Computed values

DFT (r2SCAN) gives Cu₅LaSi (Cm) (no spin) a calculated band gap Eg of 0.00 eV.
HSE06+D3 predicts that CuPI5 (P3) has a calculated band gap Eg of 1.30 eV.
hybrid DFT (HSE06) gives AlCdSbSe (Pca2₁) a calculated band gap Eg of 1.78 eV.
GW (G0W0@r2SCAN) gives CaIn₈Na₁₀S₂₀Ti (P2) a calculated band gap Eg of 2.58 eV.
DFT (r2SCAN) predicts that BeFO₂Y (Pnma) has a calculated band gap Eg of 5.48 eV.
DFT (r2SCAN) gives Cu2Zr2O5 (P-1) a calculated band gap Eg of 1.81 eV.
r2SCAN+U predicts that Sr2CoPdO4 (P2/m) has a calculated band gap Eg of 0.17 eV.
r2SCAN+rVV10 gives Al₂BiSb (I4̄2d) a calculated band gap Eg of 1.10 eV.
hybrid DFT (HSE06) gives LiCa3IrO6 (R-3c) a calculated band gap Eg of 1.47 eV.
DFT (r2SCAN) gives SrAg2Al (Pnma) a calculated band gap Eg of 0.00 eV.
DFT (r2SCAN) gives BaGeO2 (P-1) a calculated band gap Eg of 0.00 eV.
DFT (r2SCAN) gives GeRu₃Sc (P2₁/m) a calculated band gap Eg of 0.00 eV.